First-principles data

crystal	space group	method	remark	result
PbS4Sc2	R-3m, No. 166	BEEF-vdW	without LO-TO splitting	highest Γ-point phonon frequency 303 1/cm
As2CuNiSr2	P-6m2, No. 187	AM05	-	average volume per atom 22 Å³ per atom
BiGaTe3	Cmc21, No. 36	r2SCAN+D3(BJ)	doubtful	electron effective mass m* 0.30 m_0
Rh4Bi4Se3S	R3	HSE06	-	highest Γ-point phonon frequency of the simulation cell 302.9 1/cm; RhBiSe–RhBiS mixing energy (P213 endmembers as reference) 6.610 meV atom⁻¹
AlInS3	R3c, No. 161	PET-OMAD-S (machine-learned potential)	-	bulk elastic modulus 86 GPa
gallium arsenate	I-4, No. 82	r2SCAN	-	direction-averaged hole mass mh (harmonic mean) 3.521 m_0; arithmetic mean of the Voigt and Reuss shear moduli 15.39 GPa; E_VRH 38.33 GPa; C11 52.83 GPa; C12 -3.27 GPa
H3Li2Rb	I4/mmm, No. 139	r2SCAN+D3(BJ)	-	low-frequency dielectric constant 9
Au2NiSn	P4/mmm	r2SCAN	-	heat of formation 0.1 eV/atom